Calculated properties

- Pt4Sn3Sr2Zn (P-4m2): DFT (r2SCAN) states at the Fermi level 0.48 per eV per atom
- CrNi6Rh2 (C2/m): DFT (r2SCAN) states at the Fermi level 1.03 per eV per atom
- La2Pt3Zn5 (Ibam): DFT (r2SCAN) states at the Fermi level 0.43 per eV per atom
- one-dimensional long-period superstructure PdCu3 (P4/mmm): DFT (r2SCAN) states at the Fermi level 0.26 per eV per atom
- Au6Ga3La2 (R-3c): DFT (r2SCAN) states at the Fermi level 0.51 per eV per atom
- Au2Si2Sm (I4/mmm): DFT (r2SCAN) states at the Fermi level 0.24 per eV per atom
- Al5Au5La2 (Pmmm): DFT (r2SCAN) states at the Fermi level 0.32 per eV per atom
- MnNi3ScZr (R3m): DFT (r2SCAN) states at the Fermi level 0.77 per eV per atom
- Ca3Np2PuN6 (C2/m): DFT (r2SCAN) states at the Fermi level 0.31 per eV per atom
- HfNSnZr (P-6m2): DFT (r2SCAN) states at the Fermi level 0.41 per eV per atom
- CaZn3 (R-3m): DFT (r2SCAN) states at the Fermi level 0.39 per eV per atom
- MgPtAl (Pnma): DFT (r2SCAN) states at the Fermi level 0.33 per eV per atom
- ordered RbAlSn0.5Si0.5 (P4mm): DFT (r2SCAN) states at the Fermi level 0.16 per eV per atom
- AuNSr4 (I41/a): DFT (r2SCAN) states at the Fermi level 0.38 per eV per atom
- Al2Ti2V3 (C2/m): DFT (r2SCAN) states at the Fermi level 0.73 per eV per atom
- RhTa3Ti2 (C2/m): DFT (r2SCAN) states at the Fermi level 0.94 per eV per atom
- GaPdPt (Pnma): DFT (r2SCAN) states at the Fermi level 0.41 per eV per atom
- CCo2PSc (Cmcm): DFT (r2SCAN) states at the Fermi level 0.68 per eV per atom
- Br6IrPb (C2/m): r2SCAN+rVV10 states at the Fermi level 0.51 per eV per atom
- In12RhSc4 (Im-3m): DFT (r2SCAN) states at the Fermi level 0.34 per eV per atom
- YPtSi2 (Immm): DFT (r2SCAN) states at the Fermi level 0.22 per eV per atom
- SrScAu2Ga2 (P-3m1): DFT (r2SCAN) states at the Fermi level 0.43 per eV per atom
- Ca2CuP3Pt7 (I-4m2): DFT (r2SCAN) states at the Fermi level 0.31 per eV per atom
- YRhIn (P-62m): DFT (r2SCAN) states at the Fermi level 0.59 per eV per atom